DFT results

Task: estimate the SevenNet-l3i5 (machine-learned potential) result for PtAuIn2Ge2 (R-3m, rhombohedral) ([11-20] axis strained uniaxially by -1.6%).
Answer: energy relative to the unstrained cell 0.598 meV/atom and uniaxial stress, positive in tension -0.529 GPa

Q: What does DFT-PBEsol give for ordered InP0.5Sb0.5 (P3m1, trigonal) (+0.5% biaxial strain parallel to (11-20))?
A: The energy relative to the unstrained cell is 0.424 meV/atom and the mean in-plane stress, positive in tension is 0.468 GPa.